Computed values

C5Hf4V, (001)-cut slab, about 11 Å thick ({100} on the underlying cubic axes) by DFT-r2SCAN (remark: doubtful) => DOS near E_F (about ±0.2 eV) 0.255 states/eV per atom
Ag2AsCuSe4 in #82 by DFT-HSE06 => computed widest band gap in the vicinity of the Fermi level 0.631 eV, computed occupied-unoccupied gap 0.631 eV
BaCl4Pb in #123, (101) face, 8.2 Å film by DFT-PBEsol => ionization energy 6.77 eV
CdAs2 (cadmium diarsenide) in #98, copper-for-cadmium substitution, 1 in 8 by DFT-r2SCAN => lattice constant a 7.992 Å, lattice parameter c 4.654 Å, doped-site bond distance d_avg, averaged over the 4 nearest neighbours 2.492 Å, atomic volume change ΔΩ/Ω_0 -2.878 %
AlMgNiRu in #216, (110) face, 8.4 Å film by HSE12 => computed energy band gap 0.00 eV
PbZrO3 (lead zirconate) in #14 by DFT-r2SCAN => E_f -2.69 eV atom⁻¹
TaW2S4Se2, Sb substituting for Ta in a sheet, 1 in 5 by DFT-PBEsol => DOS near E_F (about ±0.4 eV) 0.261 states/eV per atom
Al4CoNiPt4 in #38 by DFT-r2SCAN => magnetic moment per atom 0.18 μ_B/atom
infinite-layer CaCuO2, neutral fluorine at an interstitial site, 32-atom cell by r2SCAN+D4 => DOS near E_F (about ±0.4 eV) 0.207 states/eV per atom
β-tellurium monoiodide by r2SCAN+D3(BJ) => average layer-to-layer distance 7.848 Å
B4Nb in #12 by rSCAN => DOS near E_F (about ±0.4 eV) 0.285 states/eV per atom
FrHO in Cmc21 by DFT (LDA) => computed energy band gap 2.61 eV